Calculated properties

According to DFT-HSE06, the (10-10) surface of Zr3RuZn2 (space group P-3m1) (15.9 Å film) (remark: doubtful) has a work function Φ of 3.90 eV.
At the TM level, BaZnAl2 (space group R-3m) shows an average DOS within approximately ±0.2 eV of the Fermi level of 0.618 states/eV per atom and a Fermi-surface average of vF of 4.719 10⁵ m/s.
According to DFT-r2SCAN, a substitutional silver impurity at the copper site in AuCu3 (space group P6_3/mmc) (1 in 18) has an energy of substitution of 0.36 eV.
At the HSE12s level, Sc2SSe2 (space group Immm) shows a computed widest band gap in the vicinity of the Fermi level of 1.305 eV and a computed energy separation between the highest filled and lowest empty states of 1.305 eV.